Computed values

Task: estimate the r²SCAN result for tetragonal ScTi<sub>2</sub>GaN (space group P4/mmm).
Answer: electrons per atom (filled shells, Sc 3d) 1.9, band centre from the Fermi level (filled shells, Sc 3d) -2.51 eV, electrons per atom (filled shells, Ti 3d) 2.8, band centre from the Fermi level (filled shells, Ti 3d) -2.07 eV, electrons per atom (filled shells, Ga 4s) 1.2 and band centre from the Fermi level (filled shells, Ga 4s) -7.10 eV

Q: What does r²SCAN give for tetragonal Pd<sub>3</sub>AuZn<sub>4</sub> (space group P4/mmm)?
A: The mean Bader basin volume (Pd) is 16.8 Å³, the mean Bader basin volume (Au) is 19.5 Å³ and the mean Bader basin volume (Zn) is 11.3 Å³.

Task: estimate the r2SCAN+rVV10 result for monoclinic C<sub>14</sub>H<sub>2</sub>F<sub>10</sub>N<sub>2</sub> (space group P2<sub>1</sub>/c).
Answer: mean Bader basin volume (C) 8.4 Å³, mean Bader basin volume (H) 6.2 Å³, mean Bader basin volume (N) 14.8 Å³ and mean Bader basin volume (F) 15.3 Å³

Task: estimate the r2SCAN+rVV10 result for Sr2LaInSe5 (space group Cmc21).
Answer: volume 29 Å³ per atom